Calculated properties

homogeneous gas reaction SiH<sub>2</sub>Cl<sub>2</sub> + SiH<sub>2</sub> → SiH<sub>2</sub>ClSiH<sub>2</sub>Cl (bond insertion)
functional: PW6B95-D3(BJ)//ωB97X-D3(BJ)
ΔH<sub>rxn</sub> at 298 K: -223.3 kJ mol⁻¹